Crystal	Symmetry	Method	Remark	Result
tetragonal BaGa₄	I4/mmm, tetragonal	r²SCAN	-	free-carrier plasma energy without interband screening 4.80 eV; unscreened plasma energy (minimum over polarisation directions) 3.56 eV; lowest plasmon energy 12.13 eV; solar energy absorption of an opaque layer 38 %; visible light transmission (VLT) through a 10 nm film 17 %; bandwidth of hyperbolic dispersion 0.00 eV
hexagonal V₂AsN	P6₃/mmc, hexagonal	r²SCAN	-	N 2p orbital occupancy per atom 4.2; N 2p-band center vs. EF (occupied states) -6.03 eV
tetragonal CaRhGa₃	I4mm, tetragonal	r²SCAN	-	shear modulus 25.4 GPa; Young's modulus of elasticity 68.7 GPa; Poisson ratio 0.35; mass per unit volume 6.14 g/cm³; bulk modulus 76.0 GPa; universal anisotropy index A^U 0.32
orthorhombic Sr₂Rh₃	Cmce, orthorhombic	r²SCAN	-	intraband plasma frequency 3.03 eV; Fermi velocity vF (rms) 3.71 ×10⁵ m/s; electrical resistivity times electron MFP 22.6 ×10⁻¹⁶ Ω m²; lowest plasma frequency ωp 1.27 eV; ωp,max 4.36 eV; product of resistivity and electron mean free path along the most favourable axis 11.7 ×10⁻¹⁶ Ω m²
hexagonal SrPtAl₉	P6₃/mmc, hexagonal	r²SCAN	-	λ at the reflectance dip 720 nm; reflectivity at the bottom of the spectral dip 63 %
trigonal Ca₂RuGa₆	P3̄m1, trigonal	r²SCAN	-	intraband plasma frequency 3.80 eV; Fermi velocity vF (rms) 6.00 ×10⁵ m/s; electrical resistivity times electron MFP 21.4 ×10⁻¹⁶ Ω m²; lowest plasma frequency ωp 3.69 eV; ωp,max 4.03 eV; product of resistivity and electron mean free path along the most favourable axis 18.4 ×10⁻¹⁶ Ω m²
IrAl3	P63/mmc	r²SCAN	metallic, and in good metals electrons carry most of the heat	electron thermal conductivity ke at 300 K (WF law) 28 W/m-K; B/G 2.62; longitudinal wave speed cL 5.80 km/s; shear-wave speed cs 2.92 km/s; average sound velocity 3.27 km/s; θ_Debye 393 K; minimum lattice contribution to the thermal conductivity 1.1 W/m-K
monoclinic Sc₂CoSi₃	Cm, monoclinic	r²SCAN	-	atomic volume 15.3 Å³ per atom
Rb3ScPa2Te6	C2/m	r2SCAN+rVV10	-	atomic volume 35.9 Å³ per atom
tetragonal Mg₃Cu₄	I4/mmm, tetragonal	r²SCAN	-	(ρλ)_max (worst transport axis) 10.2 ×10⁻¹⁶ Ω m²
monoclinic K₂LiTiBr₆	P2₁/c, monoclinic	r2SCAN+U+rVV10	-	Curie transition temperature 2.4 K; magnetic transition temperature (MFA) 3.1 K; paramagnetic Curie temperature θp 3.1 K; energy span of the magnon dispersion 2.6 meV; spin-wave stiffness 14 meV Å²; exchange constant A 0.02 pJ/m
orthorhombic TiPdCu₂	Pmmn, orthorhombic	r²SCAN	-	CIELAB lightness 78; a* value 0.00; CIELAB yellow-blue coordinate b* 3; chroma C* 3